Computed values

AgAuZnSiS4 (I-4), +2% biaxial strain in the (001) plane by r2SCAN -> strain energy Es 3.461 meV per atom, direction-averaged in-plane stress σip (positive for tension) 1.347 GPa
MgZn6Te7 (R3m) by r2SCAN -> unit-cell parameter a 4.352 Å, c lattice constant 74.89 Å, D_calc 5.311 g/cc, average nearest-neighbor distance 2.654 Å
rhombohedral BaAgCu2 (R-3m) by PET-OMat-S (machine-learned potential) -> polycrystalline shear modulus in the Voigt-Reuss-Hill approximation 14.26 GPa, Young's modulus E in the Hill approximation 38.33 GPa, elastic constant C11 82.03 GPa, elastic constant C12 53.09 GPa, elastic constant C13 15.30 GPa, elastic constant C33 57.89 GPa
monoclinic Cu2ZnHfSe3Te (Cm) by PBEsol -> calculated bandgap energy 0.75 eV
wurtzite beryllium telluride by WC -> polycrystalline shear modulus in the Voigt-Reuss-Hill approximation 40.19 GPa, Young's modulus E in the Hill approximation 98.65 GPa, elastic constant C11 118.7 GPa, elastic constant C12 36.00 GPa, elastic constant C13 23.82 GPa
hexagonal Sr2LiZn2Sb3 (P6_3/mmc), under 0.5 GPa by PBEsol -> volume 26.4 Å³/atom
SnS2 (R-3m), at 2 GPa by TASK -> average electron effective mass 0.46 m_0
monoclinic MgO4 (P2/m) by LDA (remark: doubtful: it relaxed to a cell whose proportions differ from the given one's by over 8%) -> lowest q = 0 optical phonon frequency ν_opt (minus sign if imaginary) 92.26 1/cm
monoclinic C10H10Br6IN2P (C2/m) by r²SCAN+D3(BJ) -> volume 16.0 Å³/atom
CaY2O4 (Fd-3m), on the lattice of CaLa2O4 by sX-LDA -> calculated minimum direct band gap 4.624 eV
As3InS6 (Cmc21) by PET-MAD-S 1.6 (machine-learned potential) -> ΔEf -0.23 eV atom⁻¹
monoclinic LiAs3O8 (C2/m) by MACE-MPA-0 (machine-learned potential) -> bulk modulus B0 46 GPa